GGA-PBEsol gives Pb2ZrTiO6 (P4/mmm) an E_form of -2.43 eV atom⁻¹.

PBEsol+D3 predicts that InHSe (P-1, #2) (remark: doubtful: it includes the strain energy of another functional's geometry) has an E_form of -0.30 eV atom⁻¹.